Calculated properties

the gas-phase ion-pair formation e⁻ + InMe2(hfac) → InMe(hfac)⁺ + CH3⁻ + e⁻, hfac: hexafluoroacetylacetonato; r2SCAN-D4//ωB97X-D3(BJ) (remark: not checked against measurements); thermochemical reaction threshold ΔE(0 K) 9.43 eV
substitutional Ru at a top-layer Si site of the Si-terminated C54-TiSi2(111) surface, axes a < b < c; RPBE on rescaled rev-vdW-DF2 geometries (remark: the same calculation in rev-vdW-DF2 missed its lab check on pure metals; the clean surface is partly reconstructed); E_f(Ru_Si) with respect to solid Ru and Si 0.87 eV; segregation energy relative to the equivalent site 4.4 Å below the surface (negative if this site is favored) -0.08 eV
homogeneous gas-phase protolytic reaction between IrCl(CO)3 and CH3OH producing Ir(CH3O)(CO)3 and HCl; collision-limit rate theory on PBE0-D3(BJ)//ωB97X-D3(BJ) (remark: the same calculation in ωB97M-V missed its lab check on rates; no saddle was found, and the real rate may be far lower); decadic logarithm of an upper limit on the reaction rate constant in cm³ per molecule per second at 100 °C in the high-pressure limit -23.1; decadic logarithm of an upper limit on the reaction rate constant in cm³ per molecule per second at 200 °C in the high-pressure limit -20.3; decadic logarithm of an upper limit on the reaction rate constant in cm³ per molecule per second at 300 °C in the high-pressure limit -18.5; decadic logarithm of an upper limit on the reaction rate constant in cm³ per molecule per second at 400 °C in the high-pressure limit -17.2
zincite (ZnO), zinc vacancy, net spin 1 μB at charge -1 and 0 μB at charge -2; HISS (remark: such barriers missed their lab check, and real ones can be far lower); classical electron trapping barrier from configuration-coordinate potential energy curves, defect charge -1 before capture 0.12 eV; Marcus activation energy for electron capture by the defect in charge state -1 0.18 eV; hole capture barrier from Marcus theory (initial charge state -2) 0.10 eV
oxygen-assisted abstraction NH3* + O* → NH2* + OH* on Ru(0001) precovered with 5.9 O per nm², 1.02 nm² cell; harmonic transition-state theory on r2SCAN+rVV10//rev-vdW-DF2 (remark: the same calculation in rev-vdW-DF2 missed its lab check on clean surfaces' barriers); log10 of the forward rate constant in site⁻¹ s⁻¹ at 200 °C and unit coverages 0.2; log10 of the forward rate constant in site⁻¹ s⁻¹ at 300 °C and unit coverages 2.5; log10 of the forward rate constant in site⁻¹ s⁻¹ at 400 °C and unit coverages 4.1; log10 of the reverse reaction rate per site in s⁻¹ at unit coverages and 300 °C 10.5
H-covered Al(111) at a coverage of 14.5 H atoms/nm², starting from the clean surface, 0.83 nm² cell; rev-vdW-DF2//r2SCAN+rVV10 (remark: a rebuilt layer, which a real surface needn't reach; r2SCAN+rVV10 missed its lab check on level shifts); E_vac − EF 4.49 eV; modification-induced work function change, ΔΦ 0.25 eV
free pair of neutral beryllium and phosphorus atoms, lowest electronic state found, relative to the separate atoms; scalar-relativistic Hartree-Fock (remark: not checked against measurements); interaction energy at a separation of 0.3 Å 703.3 eV; interaction energy at a separation of 0.35 Å 501.8 eV; interaction energy at a separation of 0.4 Å 363.0 eV; interaction energy at a separation of 0.45 Å 266.4 eV; interaction energy at a separation of 0.5 Å 198.6 eV; interaction energy at a separation of 0.6 Å 116.4 eV
splitting of adsorbed SiBr3N(CH3)2 into adsorbed SiBr2N(CH3)2 and one bromine adatom on the silicon-terminated (10-11) plane of hexagonal MoSi2; harmonic transition-state theory on RPBE//rev-vdW-DF2 (remark: the surface itself rearranges; the saddle is mainly another motion than the bond's breaking); log10 of the reverse reaction rate per site in s⁻¹ at unit coverages and 300 °C -0.7
gaseous CrF4, name: chromium tetrafluoride; ωB97M-V//ωB97X-D3(BJ) (remark: not checked against measurements); E(neutral) − E(anion) with both at the neutral equilibrium geometry 2.16 eV; adiabatic electron affinity 3.47 eV; E(neutral) − E(anion) at the anion's equilibrium geometry 4.65 eV
rutile-type VF2; rev-vdW-DF2 (remark: not checked against measurements; has imaginary modes; open d shells are described poorly without a U); formation free energy at 200 °C including harmonic vibrational contributions, with solid V and F2 gas at 1 bar as reference states -2.266 eV per atom; formation free energy at 300 °C including harmonic vibrational contributions, with solid V and F2 gas at 1 bar as reference states -2.212 eV per atom; formation free energy at 400 °C including harmonic vibrational contributions, with solid V and F2 gas at 1 bar as reference states -2.158 eV per atom
clean Au(111) single-crystal surface, ordered monolayer of the thiol C2H6S (R-SH → RS* + ½ H2, R = ethyl); optB88-vdW on rev-vdW-DF2 geometries (remark: this kind of calculation missed its lab check; without the metal adatoms that real thiolates bind; without the herringbone reconstruction); packing density with the lowest energy per molecule among 3.92, 4.58 and 5.49 4.58 molecules/nm²
the aqueous cleavage of the B-O bond of B(OH)2-OSi(OH)3 (a cluster model of borosilicate glass) by two HF, 3 further explicit waters, etchant at 1 mol/L, its parts already together, associative path; ωB97M-V/C-PCM//B3LYP-D4 (remark: this method missed its lab check); ΔG of the product complex vs. separated reactants (25 °C) 2.0 kJ/mol
Si(100)-(2×1)-H phase with all dimers doubly occupied as H–Si–Si–H, gain peak (mostly the twist of CH2 bonded to C and Si) in the infrared difference spectrum (after less before, reacting groups only, field normal to the surface, 20 cm-1 line width) of the step Si-H* + Si(nPr)(OMe)3 → Si-Si(nPr)(OMe)2* + MeOH, 1.2 nm² cell; r2SCAN+rVV10 (remark: the product may have lower forms); ν̃_harm 993 cm⁻¹
gaseous Mo(MeCp)(CO), name: carbonyl(methylcyclopentadienyl)molybdenum; B2GP-PLYP-D3(BJ)//ωB97X-D3(BJ) (remark: not checked against measurements; a ground state's spin is unsure; spin-contaminated; an electronic state is unsure); adiabatic electron affinity 0.65 eV; E(neutral) − E(anion) at the anion's equilibrium geometry 0.82 eV
gaseous AsPhCl2, name: dichloro(phenyl)arsine; ωB97M-V without VV10//ωB97X-D3(BJ) (remark: not checked against measurements); rotationally averaged electronic polarisability in the static limit 19.3 Å^3
(10-10) surface of β-Si3N4 covered by 4.5 NH2 and 4.5 NH per nm², reaction NH2* + H2S → SH* + NH3 (surface group's replacement), 1.32 nm² cell; rev-vdW-DF2//r2SCAN+rVV10 (remark: not checked against measurements); reaction barrier starting from an intermediate, E_act 0.92 eV; transition state energy with respect to the isolated reactants 0.44 eV; energy barrier of the reverse surface reaction, from adsorbed products 0.64 eV; overall activation energy, largest rise from any state to a later one, with desorption included 0.92 eV
SO2 adsorbed on hydroxylated monoclinic HfO2(-111) with 2.3 × 10¹⁴ terminal and 2.3 × 10¹⁴ bridging OH per cm², coverage 0.76 per nm², intact; r2SCAN+rVV10; shortest adsorbate–surface O–Hf distance 2.25 Å; shortest adsorbate–surface S–O distance 1.65 Å; largest change in S-O bond length on adsorption 0.073 Å
gaseous Ba(NEt2)2; PBE0-D3(BJ); dipole moment μ 5.49 D; energy of the highest occupied molecular orbital -4.53 eV; calculated ε_LUMO − ε_HOMO 3.43 eV; ZPVE 713.9 kJ/mol; S°(298 K) 555 J/(mol K); strongest IR band position (harmonic) 2890 cm⁻¹
alpha-Al2O3 [#167], hafnium on the aluminum site, net spin 1 μB at charge 0 and 0 μB at charge -1; HISS (remark: a lower electronic state was found; one vibration describes it poorly; such barriers missed their lab check, and real ones can be far lower); classical electron trapping barrier from configuration-coordinate potential energy curves, defect charge 0 before capture 0.40 eV; Marcus activation energy for electron capture by the defect in charge state 0 0.14 eV
one rhenium atom on an unsupported 1H-TaS2 monolayer with a pair of sulfur vacancies stacked directly above one another in the two faces, at the transition state for passing through; rev-vdW-DF2; distance from the sheet's mid-plane 0.20 Å; net Bader charge of Re -0.62 e; Hirshfeld moment on Re 0.37 μ_B; N↑ − N↓ 0.31 μ_B; shortest Re-Ta distance 2.37 Å; sheet deformation energy 1.03 eV
Ru-for-Pt substitution in a freestanding 1T-phase PtS2 monolayer; HSE06 (remark: such values missed their lab check); (0/-1) defect level above the top of the valence band 1.43 eV; (0/-1) defect level below the bottom of the conduction band 1.26 eV; ε(0/-1) − E_vac -5.59 eV
rutile SnO2 [P42/mnm], N on O's site next to Zn on Sn's site, charge +3, atom: O with 1 N at 1.28 Å and 2 Sn at 2.35 to 2.40 Å, 1.3 Å from the defect; r2SCAN ΔSCF (remark: such values missed their lab check; less sure, as charge may have moved towards the hole); O 1s core-level shift (CLS) referenced to the ideal bulk crystal 3.70 eV; final-state contribution to the O 1s core-level shift relative to the perfect crystal -0.05 eV
uncovered (110) face of tungsten, Cl atom (in Cl3W; bonded to W, and to W of the surface) of reacted WCl5 (split into Cl3W (on W) and 2 × Cl (on W)), coverage 0.88 per nm²; RPBE ΔSCF on r2SCAN+rVV10 geometries (remark: its lab check passed, but had no case like this; other products may be lower); Cl 2p3/2 core-level binding energy relative to EF (calibrated against one experimental peak) 199.11 eV
atomic F adsorbed on GaN(0001), with NH2 on three in four of the top Ga atoms and NH3 on the rest, coverage 0.95 per nm²; r2SCAN+rVV10 (remark: not checked against measurements; the slab has an unscreened polarization field; at best metastable, as a reacted form is lower in r2SCAN+rVV10); adsorption energy E_ads (negative = exothermic) -2.11 eV; adsorption energy relative to ½ F2 -1.25 eV
SiO2 (amorphous, dried, strained exposed Si, 1.4 free OH/nm²), reaction SiMe3(NMe2) → SiMe3* + NMe2* (opening one of the surface's Si-O bonds; SiMe3(NMe2) = (dimethylamino)trimethylsilane), 1.45 nm² cell, gas at 10 Pa; transition-state theory on rev-vdW-DF2//r2SCAN+rVV10 (remark: this method missed its lab check on sticking probabilities; a lower path may exist; an unconfirmed saddle; one patch of a glass that a learned potential made; the slab has a lower form; with estimated vibrations); Arrhenius parameter Ea for the rate constant from the adsorbed state at 250 °C 0.97 eV; log k (base 10, k in s⁻¹) for the surface reaction from the adsorbed state at 250 °C 5.5; log10(k_−1/s⁻¹) for the reverse step at 250 °C -11.1; log10 of the reactive sticking probability at 250 °C -0.1
gaseous MnCp2⁻, singlet, anion of: bis(cyclopentadienyl)manganese; ωB97X-D3(BJ); Hirshfeld partial charge on manganese -0.01 e; net charge on each Cp ligand from Hirshfeld population analysis -0.49 e
gas-phase reaction Pt(PF3)4 → Pt(PF3)3 + PF3; ωB97M-V//PBE0-D3(BJ) (remark: not checked against measurements); heat of reaction, ΔH, at 298 K 114.6 kJ/mol
Mo(110), with half a layer of O in threefold hollows (2×1), surface Mo atom (bonded to O, H and 10 Mo; 1.2 Å below the adsorbate-free surface's top heavy atom; one of 2 alike) beside reacted SiH4 (split into SiH3 (on O) and H (on Mo)), coverage 0.89 per nm²; r2SCAN ΔSCF on r2SCAN+rVV10 geometries (remark: its lab check passed, but had no case like this; other products may be lower); Mo 3d5/2 core-level binding energy relative to EF (calibrated against one experimental peak) 228.05 eV; ΔBE(Mo 3d5/2) vs. the substrate peak 0.15 eV; initial-state component of the Mo 3d5/2 binding energy shift with respect to the substrate line 0.28 eV; Mo 3d5/2 final-state shift vs. the substrate line -0.13 eV
6-cation-layer brookite TiO2(001) slab in vacuum, indexed on a 9.2 × 5.4 × 5.1 Å cell, with 5 H2O taken up on each face per 50 Å² cell; LDA on r2SCAN+rVV10 geometries (remark: the same calculation in r2SCAN+rVV10 missed its lab check); surface energy γ (mean of both faces, relative to the crystal and free H2O at 0 K) -0.92 J/m2; mean H2O uptake energy per molecule, relative to the adsorbate-free film (negative if downhill) -1.402 eV
non-crystalline InGaZnO4, In atom (with a share of the trapped electrons; neighbours O at 2.08, 2.21, 2.29 and 2.58 Å; nearest metal Ga at 2.59 Å; 3.55 Å from the defect) at interstitial H (charge -1; as a hydroxyl; nearest metals Zn at 2.4 Å, Zn at 2.5 Å, Ga at 2.5 Å, Ga at 2.5 Å and In at 2.8 Å); HSE06 on r2SCAN geometries (remark: such values missed their lab check, which had only other elements; a learned potential made the glass; metals trap two of the electrons, and in HSE06 such forms are almost never as stable as charge +1); QCC C_Q for In-115 -507 MHz; asymmetry parameter η of the electric field gradient tensor 0.59
the gas-phase ion-pair formation e⁻ + Ru(CO)4(N2) → Ru(CO)4⁻ + N2⁺ + e⁻; ωB97M-V//ωB97X-D3(BJ) (remark: not checked against measurements; far from the other functionals); thermochemical reaction threshold ΔE(0 K) 14.55 eV
La dopant on the Hf site at the 180° (010) domain wall in orthorhombic Pca2_1 Hf0.5Zr0.5O2, with the tetragonal pattern reversed and the polar layers in register, which is locally Pbca, cations ordered in planes that alternate along c, charge -1, defect at (0, 0, 0) of the non-polar parent's cell, one defect per 53 Å² of wall, wall moving with oxygen crossing the cation plane; HSE06 on r2SCAN+rVV10 geometries (remark: not checked against measurements; uncorrected for its images' field, which can attract the wall); domain-wall step barrier through the defect, easier direction 0.891 eV; activation energy for the domain wall to step through the defect (harder direction) 0.963 eV; highest overall energy barrier for domain-wall motion past the defect in the easier direction 0.946 eV; maximum cumulative energy rise as the domain wall passes the defect, harder direction 1.030 eV